[r²SCAN ΔSCF on r²SCAN+rVV10 geometries] bare RuAl(110), O atom (in CHO2; bonded to H and C) of reacted HCOOH (split into CHO2 (on Al and Ru) and H (on Ru)), coverage 1.00 per nm² (remark: not checked against measurements; other products may be lower): core-level O 1s binding-energy shift (relative to O bonded to H and C in gaseous HCOOH, after adding the adsorbate-free surface's work function) = -3.23 eV, initial-state part of the O 1s shift (relative to O bonded to H and C in gaseous HCOOH, after adding the adsorbate-free surface's work function) = 0.13 eV, final-state (screening) part of the O 1s shift (relative to O bonded to H and C in gaseous HCOOH, after adding the adsorbate-free surface's work function) = -3.36 eV